ordered Sc₀.₈Al₀.₂N (I4/mmm, tetragonal), (110) slab, 6.6 Å film by r2SCAN → calculated bandgap 0.89 eV
SnSb, slab cut parallel to the (100) plane, about 15 Å thick, with Pb for the outermost Sn by PBEsol → calculated bandgap 0.00 eV
wurtzite CdSe (P6₃mc, hexagonal), (101̄0) slab, 11.2 Å film by HSE06 → calculated bandgap 2.07 eV [experiment: bulk CdSe (hexagonal, P63mc): band gap = 1.7 eV]
ordered Sn₀.₅Si₀.₅O₂ (Fmmm, orthorhombic) by HSE06@PBE → calculated bandgap 4.27 eV